Simulation summary

Calculations on interstitial He in AgCuGa₂O₄ in P6̄m2 with DFT-r2SCAN yield a total magnetic moment of the cell with one extra He atom relative to the pristine cell of 0.00 μB. Calculations on interstitial He in Y₃SiC in Cmcm with DFT-r2SCAN yield a total magnetic moment of the cell with one extra He atom relative to the pristine cell of -0.19 μB. With DFT-r2SCAN, we obtain for interstitial He in Hf₂Ta₄Rh₇GeSb₅Te in P1 a total magnetic moment of the cell with one extra He atom relative to the pristine cell of 0.00 μB. Calculations on interstitial He in Hf₁₀Ga₇ in P3̄1m with DFT-r2SCAN yield a total magnetic moment of the cell with one extra He atom relative to the pristine cell of 0.00 μB. Calculations on interstitial He in Zr₃Ti₄N₈ in R3̄m with DFT-r2SCAN yield a total magnetic moment of the cell with one extra He atom relative to the pristine cell of 0.00 μB. Calculations on interstitial He in MgZnO2 in Cmmm with SCAN yield a total magnetic moment of the cell with one extra He atom relative to the pristine cell of 0.00 μB. With DFT-r2SCAN, we obtain for interstitial He in Lu₄Al₂C₅ in P2/m a total magnetic moment of the cell with one extra He atom relative to the pristine cell of 0.00 μB. With DFT-r2SCAN, we obtain for interstitial He in α-iron tetraphosphide a total magnetic moment of the cell with one extra He atom relative to the pristine cell of 0.00 μB. Calculations on interstitial He in KLaZr₇O₁₆ in R3 with DFT-r2SCAN yield a total magnetic moment of the cell with one extra He atom relative to the pristine cell of 0.00 μB. Calculations on interstitial He in Rh6GeAs3 in P-6m2 with DFT-r2SCAN yield a total magnetic moment of the cell with one extra He atom relative to the pristine cell of 0.00 μB. Calculations on interstitial He in TiNiAl₅ in P4/mmm with DFT-r2SCAN yield a total magnetic moment of the cell with one extra He atom relative to the pristine cell of 0.00 μB. With DFT-r2SCAN, we obtain for interstitial He in Ta₇C₈ in Fm3̄m a total magnetic moment of the cell with one extra He atom relative to the pristine cell of 0.00 μB. Calculations on interstitial He in zirconium pyroarsenate (ZrAs₂O₇) in P2₁ with DFT-r2SCAN yield a total magnetic moment of the cell with one extra He atom relative to the pristine cell of 0.00 μB. Calculations on interstitial He in Ca₂Y₃Ni₁₀Ir₂ in Imm2 with DFT-r2SCAN yield a total magnetic moment of the cell with one extra He atom relative to the pristine cell of 0.00 μB. With DFT-r2SCAN, we obtain for interstitial He in EuRu2P2 in I4/mmm a total magnetic moment of the cell with one extra He atom relative to the pristine cell of 0.14 μB. With DFT-r2SCAN, we obtain for interstitial He in Hf10Ge7 in P-31m a total magnetic moment of the cell with one extra He atom relative to the pristine cell of 0.00 μB.